Simulation summary

Crystal & Space group & System & Method & Remark & Result \\
\hline
Ag2O3 & No. 43 & for T = 600 K & r²SCAN & - & lattice thermal conductivity (a) 15 W/(m K); lattice thermal conductivity (b) 11 W/(m K); lattice thermal conductivity (c) 5.7 W/(m K) \\
tavorite-type CoFLiO4S & - & for T = 300 K & r²SCAN+U & - & lattice thermal conductivity 3.3 W/(m K); isotopically pure lattice thermal conductivity 3.3 W/(m K); lattice thermal conductivity in 100 nm grains 2.6 W/(m K); lattice thermal diffusivity 1.3 mm²/s; isochoric heat capacity 2.57 MJ/(m³ K); heat capacity weighted anharmonic linewidth percent of frequency 2.9 \\
LiS2Sc & No. 166 & for T = 300 K & r²SCAN & - & lattice thermal conductivity (a) 6.8 W/(m K); lattice thermal conductivity (b) 6.8 W/(m K); lattice thermal conductivity (c) 2.5 W/(m K) \\
ZnSc2Se4 & Fd-3m & at 300 K & r²SCAN & - & lattice thermal conductivity 6.6 W/(m K); isotopically pure lattice thermal conductivity 6.7 W/(m K); lattice thermal conductivity in 100 nm grains 3.5 W/(m K); lattice thermal diffusivity 4.0 mm²/s; isochoric heat capacity 1.65 MJ/(m³ K); heat capacity weighted anharmonic linewidth percent of frequency 1.4 \\
B2CoO6Sn & No. 148 & for T = 600 K & r²SCAN+U & - & lattice thermal conductivity (a) 7.8 W/(m K); lattice thermal conductivity (b) 7.8 W/(m K); lattice thermal conductivity (c) 5.9 W/(m K) \\
sigma-AlTa2 & - & for T = 600 K & r²SCAN & metallic, and in good metals electrons carry most of the heat; the lattice part leaves out scattering by electrons, so may be too high & lattice thermal conductivity (a) 7.4 W/(m K); lattice thermal conductivity (b) 7.4 W/(m K); lattice thermal conductivity (c) 15 W/(m K) \\
Gd2O5Zr & No. 63 & for T = 600 K & r²SCAN & - & lattice thermal conductivity 4.4 W/(m K); isotopically pure lattice thermal conductivity 4.4 W/(m K); lattice thermal conductivity in 100 nm grains 3.3 W/(m K); lattice thermal diffusivity 1.8 mm²/s; isochoric heat capacity 2.41 MJ/(m³ K); heat capacity weighted anharmonic linewidth percent of frequency 4.8 \\
BaCu2O8V2 & No. 122 & for T = 600 K & r²SCAN & - & lattice thermal conductivity (a) 1.0 W/(m K); lattice thermal conductivity (b) 1.0 W/(m K); lattice thermal conductivity (c) 1.8 W/(m K) \\
Cr2O6Re & No. 136 & for T = 600 K & r²SCAN+U & - & lattice thermal conductivity (a) 15 W/(m K); lattice thermal conductivity (b) 15 W/(m K); lattice thermal conductivity (c) 18 W/(m K) \\
NaNiH3 & Pm-3m & at 600 K & r²SCAN & - & lattice thermal conductivity 11 W/(m K); isotopically pure lattice thermal conductivity 11 W/(m K); lattice thermal conductivity in 100 nm grains 9.1 W/(m K); lattice thermal diffusivity 2.6 mm²/s; isochoric heat capacity 4.05 MJ/(m³ K); heat capacity weighted anharmonic linewidth percent of frequency 5.2 \\
AsKMn & No. 129 & for T = 300 K & r²SCAN+rVV10 & - & lattice thermal conductivity 5.6 W/(m K); isotopically pure lattice thermal conductivity 5.6 W/(m K); lattice thermal conductivity in 100 nm grains 4.0 W/(m K); lattice thermal diffusivity 3.4 mm²/s; isochoric heat capacity 1.64 MJ/(m³ K); heat capacity weighted anharmonic linewidth percent of frequency 0.84 \\
BaCF2MnO3 & No. 176 & for T = 300 K & r²SCAN+U & - & lattice thermal conductivity 1.4 W/(m K); isotopically pure lattice thermal conductivity 1.4 W/(m K); lattice thermal conductivity in 100 nm grains 1.3 W/(m K); lattice thermal diffusivity 0.59 mm²/s; isochoric heat capacity 2.39 MJ/(m³ K); heat capacity weighted anharmonic linewidth percent of frequency 6.7 \\
MnRuSe2 & P-4m2 & at 300 K & r²SCAN+rVV10 & metallic, and in good metals electrons carry most of the heat; the lattice part leaves out scattering by electrons, so may be too high & lattice thermal conductivity 9.4 W/(m K); isotopically pure lattice thermal conductivity 9.6 W/(m K); lattice thermal conductivity in 100 nm grains 5.5 W/(m K); lattice thermal diffusivity 5.0 mm²/s; isochoric heat capacity 1.90 MJ/(m³ K); heat capacity weighted anharmonic linewidth percent of frequency 1.1 \\
S2Te & No. 5 & for T = 300 K & r²SCAN+rVV10 & - & lattice thermal conductivity (a) 0.89 W/(m K); lattice thermal conductivity (b) 2.0 W/(m K); lattice thermal conductivity (c) 4.2 W/(m K) \\
AlNaO8W2 & No. 15 & for T = 300 K & r²SCAN & - & lattice thermal conductivity 1.8 W/(m K); isotopically pure lattice thermal conductivity 1.8 W/(m K); lattice thermal conductivity in 100 nm grains 1.6 W/(m K); lattice thermal diffusivity 0.85 mm²/s; isochoric heat capacity 2.16 MJ/(m³ K); heat capacity weighted anharmonic linewidth percent of frequency 4.0 \\
Cu3In2O16P4 & No. 14 & for T = 600 K & r²SCAN & - & lattice thermal conductivity 2.3 W/(m K); isotopically pure lattice thermal conductivity 2.3 W/(m K); lattice thermal conductivity in 100 nm grains 1.8 W/(m K); lattice thermal diffusivity 0.75 mm²/s; isochoric heat capacity 3.05 MJ/(m³ K); heat capacity weighted anharmonic linewidth percent of frequency 4.1 \\